According to r2SCAN + SOC, FeCo2SnN (space group P4/mmm) has a μ_orb of Fe (spins ∥ c) of 0.059 μB, a μ_orb of Co (spins ∥ c) of 0.009 μB, a μ_orb of Sn (spins ∥ c) of -0.002 μB, a μ_orb of N (spins ∥ c) of 0.007 μB and an iron orbital moment m_orb for S ∥ a of 0.016 μB. At the r2SCAN + SOC level, RbMnRhCl6 (space group P312) shows a μ_orb of Mn (spins ∥ c) of 0.005 μB and a μ_orb of Mn (spins ∥ [1 −1 0]) of 0.004 μB. At the r2SCAN + SOC level, Ti4Nb3Sn (space group P4/mmm) shows a μ_orb of Ti (spins ∥ c) of -0.020 μB and a titanium orbital moment m_orb for S ∥ a of -0.022 μB. At the r2SCAN + SOC level, SrCaMnF6 (space group P312) shows a μ_orb of Mn (spins ∥ c) of 0.002 μB and a μ_orb of Mn (spins ∥ [1 −1 0]) of 0.002 μB.